crystal  space group  system  method  remark  result
a-In–Ga–Zn–O with cation ratio In:Ga:Zn = 3:1:1  -  In atom (neighbours O at 2.00, 2.03, 2.04 and 2.16 Å; nearest metal Ga at 3.07 Å; 2.23 Å from the defect) at an O vacancy (charge +2; the missing O was bonded to 4 In; nearest metals In at 2.2 Å, In at 2.5 Å, In at 2.6 Å, In at 2.7 Å and In at 3.1 Å)  HSE06 on r²SCAN geometries  such values missed their lab check, which had only other elements; a learned potential made the glass  ¹¹⁵In NQCC (C_Q) 451 MHz; quadrupolar asymmetry 0.81
O-vacancy defect near the interface between SiO2 and GaN(1-100)  -  distance to interface 1 = 4.5 Å, in a-SiO2, Si coordination number 2  HSE06  one site in one model; a metastable level; this method missed its lab check  +1/0 trap level above the GaN valence band edge 0.37 eV; distance below the GaN CBM of the Fermi level at which charge states +1 and 0 have equal formation energy 2.84 eV; thermodynamic transition level ε(+1/0) relative to the valence band maximum of amorphous SiO2 1.41 eV; thermodynamic transition level (+1/0), energy below the conduction band minimum of amorphous SiO2 6.06 eV
Ca- and W-codoped o-ZrO2 (Pca2₁), Ca at 6.25% and W at 6.25% of the cation sublattice  -  zero stress, one Zr28Ca2W2O64 SQS supercell, coherent switching, oxygen moving across the cation planes, Pbcm pathway  r²SCAN+rVV10  -  average anion displacement relative to the cations 0.709 Å; mean effective charge of an anion over its switching displacement -2.01 e
H–Si(100)(2×1) with one Si–H bond per dimer atom  -  band of the C-C stretch of CH bonded to two C (mixed with the bend of CH bonded to two C; the 2nd highest in wavenumber of 3 such; one mode per cell) at the reacting site after the step Si-H* + CoCp2 → Si-C5H5* + CoH(C5H5), 1.2 nm² per periodic cell  rev-vdW-DF2  the product may have lower forms  harmonic wavenumber 1439 cm^-1
cyclo[C(CHCHO)CHCHCHCH] adsorbed on Rh(100)  -  -  RPBE//rev-vdW-DF2  the same calculation in rev-vdW-DF2 missed its lab check on binding energies  harmonic ΔG_ads at 200 °C, 10 Pa -1.12 eV; harmonic ΔG_ads at 300 °C, 10 Pa -0.80 eV; harmonic ΔG_ads at 400 °C, 10 Pa -0.48 eV
sublimation 1/2 Ga2(CH2SiMe3)4(dmae)2(s) → GaC12H32NOSi2(g) (CH2SiMe3 has SMILES C[Si](C)(C)[CH2-])  -  hypothetical molecular crystal built by substitution into the In analogue's structure, C2/c, 2 f.u. per primitive cell  r²SCAN+rVV10//rev-vdW-DF2  the same calculation in rev-vdW-DF2 missed its lab check on differences between like compounds  electronic sublimation energy (no vibrational corrections) 130.3 kJ mol⁻¹; subl. enthalpy (298 K, ΔE_static − 2RT approximation) 125.4 kJ mol⁻¹
SiH3SiHSiH3 adsorbed on Co/Si-terminated CoSi(100) precovered with 1.3 iPr-amd per nm²  -  1.56 nm² cell, iPr-amd: N,N'-diisopropylacetamidinate  rev-vdW-DF2  -  adsorbate net charge from Bader charge analysis -0.12 e; adsorbate-induced work function change 0.10 eV; largest harmonic frequency of the adsorbed species 2175 cm^-1
an intermediate of the gas-phase protolysis Pt(MeCp)(CH3)2I + HI → Pt(MeCp)(CH3)I2 + CH4  -  singlet, whose only reacting bonds are the old Pt-C and the new H-C  PBE0-D3(BJ)//ωB97X-D3(BJ)  not checked against measurements  H − H(separated reactants) at 298 K 79.0 kJ mol⁻¹
4H-SiC:Pb (P63mc, 1.56% of Si sites, [Pb] = 7.6×10²⁰ cm⁻³)  -  neutral dopant in a periodic supercell, hexagonal site with 4 C neighbors, undoped r2SCAN lattice parameters, 3m site symmetry, without SOC  TASK on r²SCAN geometries  not checked against measurements; another form is close in energy, and other methods may prefer it  calculated gap between occupied and unoccupied bands of the doped supercell at the sampled k-points 2.913 eV
alpha-phase Al2O3 with a clean exposed (1-102) plane  -  ordered monolayer of the amine C8H19N (R-NH2 → RNH2*, R = octyl)  optB88-vdW on rev-vdW-DF2 geometries  not checked against measurements; a small difference, which magnifies errors  reaction energy per additional molecule as coverage goes from 2.74 to 4.11 nm⁻² (negative if favourable) -2.8 eV
a-In–Ga–Zn–O with cation ratio In:Ga:Zn = 2:1:2  -  mean spectrum of 8 random O atoms, quenched sample no. 5, free of defects, convolved with a 1 eV broadening function, energies calibrated on the observed peak of ZnO  r²SCAN with a full core hole  such values missed their lab check; a learned potential made the glass  X-ray absorption onset E_onset at the O K edge (0.25 Mb criterion) 531.84 eV; spectral centroid E_c of the oxygen K-edge absorption in the range 528 to 548 eV 538.48 eV; O K-edge XAS peak position (only peak) 534.0 eV
amorphous-phase Hf2Si2O5N2  -  reaction Si-O + HCl → Si-Cl + H-O of one molecule with one Si-O bond, a single 1.61 Å bond, picked for its low TS energy, between the attacked Si (bound to 3 O, 1 N) and the leaving O (bound to 2 Si, bond angle 176°)  r²SCAN+rVV10  not checked against measurements; a learned potential made the glass; the search is unsure in glasses with a metal  relative energy ΔE of the reactant complex (free gas + empty glass = 0) 0.13 eV
CuAu-I ordered In0.5Ga0.5As  -  V_{As}-Be_{Ga} pair, In and Ga in alternate (001) planes (the real alloy is mostly random), charge 0, Cs symmetry, local vibrational mode: the highest of 3, mainly a stretch of As-Be  PBEsol at r²SCAN's lattice  -  harmonic vibrational frequency (64-site supercell, single k-point) 536 cm^-1
amorphous Al2O3 on an amorphous InGaZn4O7 substrate  -  added N atom (bonded to 4 Zn at 1.88 to 1.93 Å; 2.1 Å into the amorphous InGaZn4O7 from the interface) at an O vacancy with added N (charge -1; 2.1 Å into the amorphous InGaZn4O7 from the interface) in a stack  HSE06 ΔSCF  atoms' shifts narrowly missed their lab check; one small model of the interface  N 1s core-electron binding energy (CEBE) relative to E_v of amorphous InGaZn4O7, after one-point calibration to experiment 392.94 eV
the aqueous cleavage of the Si-N bond of Si(OH)3-NHSiF3 (a cluster model of silicon nitride) by water (helped by H3PO4)  -  3 further explicit waters, etchant at 1 mol/L, associative path  ωB97M-V/SMD//B3LYP-D4  this method missed its lab check; the change with temperature is unreliable; ωB97M-V's Si-N barriers are far below those from measured etch rates  free energy of activation ΔG_act (80 °C, max. rise from reactants or any prior minimum) 88.4 kJ mol⁻¹; log₁₀(k_TST/s⁻¹) per bond (80 °C, [etchant] = 1 M) -0.2; free energy of activation ΔG_act (160 °C, max. rise from reactants or any prior minimum) 106.5 kJ mol⁻¹; log₁₀(k_TST/s⁻¹) per bond (160 °C, [etchant] = 1 M) 0.1
AbA/CaC/BcB/CaC/AbA/BcB stacking of 6-layer WS2  -  stacking sequence read from the bottom up, capital letters denote anions  r²SCAN+rVV10  not checked against measurements  fraction of the CBM state localized on layer 5 from the bottom 8 %; fraction of the CBM state localized on layer 6 from the bottom 2 %
trigonal Al3Ni2  P-3m1  Sb_{Al} defect, most stable of the symmetry-inequivalent sites, chemical-potential limits from the pure elements or the onset of spontaneous vacancies, other compounds neglected  optB86b-vdW on r²SCAN geometries  not checked against measurements  Sb impurity formation energy in the Ni-rich limit, referenced to bulk Sb -0.12 eV; Sb impurity formation energy in the Al-rich limit, referenced to bulk Sb 0.91 eV
zincblende Si0.5Ge0.5  -  Zn_{Si} defect, an ordered alloy, charge 0, spin 1, about C3v symmetry, nucleus: Ge with 1 Zn at 2.37 Å and 3 Si at 2.39 Å, 3.99 Å from the atom with the most spin  DD-PBE0 on HSE06 geometries  probably depends on the cell's size  N↑ − N↓ in the atom's Voronoi cell 0.015 electrons
V_O+2H defect near the interface of Al2O3 on In0.5Ga0.5As(001) with an As-terminated surface  -  1.0 Å inside the amorphous Al2O3 layer from interface 1, the top As-terminated (001) In0.5Ga0.5As face  HISS  one site in one model; a metastable level in HSE06; includes a wider rearrangement of the stack; the same calculation in HSE06 missed its lab check  -1/-2 trap level above the In0.5Ga0.5As valence band edge 0.44 eV
rutile (titanium dioxide)  -  Ru_{Ti} defect, total spin moment of 3 μB in the +1 charge state and 2 μB in the 0 charge state, with a metastable structure in the +1 charge state  HSE06 + one-dimensional multiphonon theory  depends on the cell's size; the host also self-traps holes; other routes probably dominate; such values missed their lab check badly, and real capture can be far faster  direct non-radiative multiphonon capture cross-section for holes at 300 K, defect initially in charge state 0 1.2e-20 cm²; direct non-radiative multiphonon capture cross-section for holes at 150 K, defect initially in charge state 0 8.2e-21 cm²; direct non-radiative multiphonon capture cross-section for holes at 450 K, defect initially in charge state 0 1.9e-20 cm²; hole trapping coefficient at 300 K via direct multiphonon emission, trap charge state 0 prior to capture 8.5e-14 cm³/s; E_a of the hole-capture cross-section σ_p(T) around 300 K (initial charge state q = 0) 0.03 eV
amorphous-phase GeS2  -  reaction Ge-S + H2S → Ge-SH + H-S of one molecule with one Ge-S bond, min. found across such bonds  rev-vdW-DF2 on r²SCAN+rVV10 geometries  barely checked against measurements; a learned potential made the glass; probably about 0.2 eV too low, to judge by coupled cluster on molecules; the attacked bond doesn't fully break  TS energy (relative to the isolated molecule and bare glass) -0.24 eV
a shorted capacitor of polar (Pca21) Hf0.5Zr0.5O2 (001) between Ta-ended TaN(111) electrodes  -  8 cation planes thick, ordered alloy, rock-salt TaN strained to fit the film, abrupt single-domain model, polarization counted from cubic fluorite, with 1/2 O removed and 1/2 F added for each outermost cation at its top interface, polarized toward the top interface  HSE06 band edges on the r²SCAN+rVV10 line-up  this method missed its lab check; an electrode reconstructed  electron SBH at the interface on the tail side of the polarization vector 1.28 eV; Schottky barrier for electrons Φ_Bn (P toward the contact) 2.00 eV; hole SBH at the interface on the tail side of the polarization vector 4.50 eV; φ_Bp at the interface where P points from the film into the electrode 3.78 eV
gaseous Mn(EtCp)(OH)  -  name: (ethylcyclopentadienyl)(hydroxo)manganese  G0W0@ωB97X-D3(BJ)//ωB97X-D3(BJ)  not checked against measurements  E_B of occupied level 7 (numbered from the HOMO, degenerate levels grouped) 10.4 eV; E_B of occupied level 8 (numbered from the HOMO, degenerate levels grouped) 10.8 eV; E_B of occupied level 9 (numbered from the HOMO, degenerate levels grouped) 11.1 eV; E_B of occupied level 10 (numbered from the HOMO, degenerate levels grouped) 11.8 eV; E_B of occupied level 11 (numbered from the HOMO, degenerate levels grouped) 11.9 eV; E_B of occupied level 12 (numbered from the HOMO, degenerate levels grouped) 12.2 eV
SiHCl3 adsorbed on Si-terminated PtSi(011) (axes b < a < c) precovered with 3.8 CH3 per nm²  -  1.58 nm² cell  RPBE//rev-vdW-DF2  the same calculation in rev-vdW-DF2 missed its lab check on clean surfaces  energy of adsorption (negative = exothermic) 0.25 eV; adsorption energy penalty vs. the clean surface (positive = weaker binding) 0.02 eV
amorphous-phase Ga2O3  -  reaction Ga-O + HF → Ga-F + H-O of one molecule with one Ga-O bond, for one 2.01 Å Ga–O linkage taken as typical, its attacked Ga starting with 6 bonds to O and its outgoing O with 3 to Ga at 107° and 131° to the linkage, once the molecule has reacted  r²SCAN+rVV10  a learned potential made the glass; other bonds change too; the molecule falls apart with no barrier; the attacked bond doesn't fully break  Ga···O separation of the attacked centre and the leaving atom 2.39 Å; internuclear distance r between the attacked gallium and the fluorine of the attacking molecule 1.97 Å; distance between the F of the molecule and the transferred H 2.38 Å; O(leaving)–H(transferred) distance 0.99 Å
one Re atom on free-standing monolayer 1T-HfSe2 with two Se vacancies, one in each face and as close as they can be  -  where it lands, in a periodic sheet of 46 atoms  HSE06+rVV10 on r²SCAN+rVV10 geometries  -  HOMO energy relative to the vacuum level on the atom's side -5.76 eV; LUMO energy relative to the vacuum level on the atom's side -4.74 eV
Sn diffusion along the Σ7 (21-30)[0001] symmetric tilt grain boundary in hcp Ru  -  -  PBEsol  the same calculation in r2SCAN missed its lab check  excess energy of Sn on a substitutional site over the most favorable Sn configuration there 0.00 eV; energy difference between the substitutional Sn–vacancy pair on Ru sites and the most stable state of Sn there 0.95 eV; Sn interstitial(cy) energy relative to the Sn ground-state configuration there 2.08 eV
surface reaction Al(C2H5)3* + CuI* → Al(C2H5)3I* + Cu* on an Al/Cu-terminated θ-CuAl2(101) slab  -  -  harmonic transition-state theory on RPBE//rev-vdW-DF2  only an estimate, as no saddle converged  log10 of the forward reaction rate per site in s⁻¹ at unit coverages and 200 °C -1.7; log10 of the forward reaction rate per site in s⁻¹ at unit coverages and 300 °C 0.6; log10 of the forward reaction rate per site in s⁻¹ at unit coverages and 400 °C 2.2; lg(k_rev/s⁻¹) at 300 °C, site-normalised, unit coverages 1.1
a single Al adatom at a B step (with a triangular microfacet), with Ti in every second site of its edge, of Al(111)  -  -  PBEsol  the same calculation in r2SCAN+rVV10 missed its lab check on metal adatoms; the added element's arrangement is assumed  adsorption energy at the step foot, relative to the free atom (negative = bound) -3.816 eV
amorphous Ga-Zn-O with Ga:Zn = 1:2  -  O atom (bonded to 1 Ga and 2 Zn; 2.93 Å from the defect) at interstitial H (charge -1; as a hydroxyl; nearest metals Ga at 2.3 Å, Zn at 2.4 Å, Zn at 2.6 Å, Zn at 2.7 Å and Zn at 3.0 Å)  LAK on r²SCAN geometries  such values missed their lab check; a learned potential made the glass; metals trap two of the electrons, and in HSE06 such forms are almost never as stable as charge +1; includes a lasting rearrangement of the glass  ¹⁷O quadrupole coupling constant (C_Q) -3.95 MHz
hydroxylated (0001) slab of wurtzite ZnO (bridging OH: 5.6 nm⁻²)  -  N atom (in C3H10NOSn; bonded to 2 C and Sn, and to Zn of the surface) of the adsorbed product of the step O-SnMe(NMe2)2* + H2O → O-SnMe(NMe2)(OH)* + HNMe2 (earlier: SnMe(NMe2)3 binds at O-H and loses NMe2 as HNMe2), surface coverage 0.92 nm⁻²  r²SCAN+rVV10  the slab has an unscreened polarization field; the product may have lower forms  d(N–C) 1.46 Å; d(N–Sn) 2.19 Å; bond length between adsorbate N and surface Zn 2.06 Å; height h above the top non-H atom of the adsorbate-free slab 0.8 Å
clean InP (110) facet  -  neutral N atom on P's site, in-plane supercell area 1.47 nm²  RPBE//r²SCAN+rVV10  r2SCAN+rVV10 missed its lab check  ΔE_seg(L6→L1, the top layer), negative for favourable segregation 0.06 eV; segregation energy from the sixth atomic layer to the second atomic layer, negative if favourable -0.17 eV; E(layer 3) − E(layer 6) 0.09 eV; layer-6-to-layer-4 segregation energy, negative values favour segregation -0.02 eV